Simulation summary

* HfScCu (space group I4mm, no. 107): DFT-PBEsol Debye temperature from elastic wave velocities 279.6 K
* TaWN2 (space group Pmn21, no. 31): DFT-PBEsol average volume per atom 12 Å^3/atom
* Pb4MgS5 (space group R-3m, no. 166), at 1 GPa: DFT-r2SCAN lowest optical phonon frequency at Γ (imaginary shown as negative) 33.72 cm⁻¹
* AuAgIn3Sn (space group Pmm2, no. 25), at 4.5 GPa: r2SCAN+SOC average volume per atom 23 Å^3/atom
* Sn2SeS3 (space group R-3m), +2.4% biaxial strain in the (0001) plane: mBJ computed E_g^dir 1.501 eV
* BaCaSn (space group Pnma, no. 62): CAM-B3LYP+SOC average volume per atom 38 Å^3/atom
* RbKNaAs (space group P63mc, no. 186): DFT-PBEsol average volume per atom 34 Å^3/atom
* Hf4SiC2S (space group P-6m2, no. 187): PET-OMat-S (machine-learned potential) VRH shear modulus G 104.4 GPa, isotropic Young's modulus in the Voigt–Reuss–Hill (VRH) scheme 258.2 GPa, C11 279.5 GPa, C12 93.25 GPa, C13 105.9 GPa, C33 305.3 GPa
* Nb2V3Al (space group R-3m, no. 166): PET-OMat-S (machine-learned potential) average volume per atom 15 Å^3/atom
* Sr2CdO3 (space group P-3m1, no. 164): DFT (LDA) (remark: doubtful: it includes the strain energy of another functional's geometry) E_f -2.4 eV/atom
* FePtO3 (space group R-3): TASK (remark: not the ground state) magnetization M 0.0 μB per atom
* NaIrS2 (space group R3m, no. 160): DFT-PBEsol harmonic mean of the directional hole effective masses 0.970 m_e, VRH shear modulus G 28.04 GPa, isotropic Young's modulus in the Voigt–Reuss–Hill (VRH) scheme 75.02 GPa, C11 173.9 GPa, C12 61.26 GPa
* BaVBiO6 (space group P312, no. 149): PET-OMAD-S (machine-learned potential) compression modulus 81 GPa
* TaNbNi2Ga2 (space group P-4m2, no. 115): DFT-HSE06 ω_max(Γ) of the simulation cell 280.8 cm⁻¹, mixing energy relative to TaNiGa and NbNiGa in the F-43m structure -0.242 meV per atom
* RbK2Nb3O9 (space group P3m1, no. 156): PET-MAD-S 1.6 (machine-learned potential) compression modulus 102 GPa
* SnCd3SSe3 (space group R3m, no. 160): DFT-HSE06 density of states within about 0.2 eV of the Fermi energy 0.077 states/eV per atom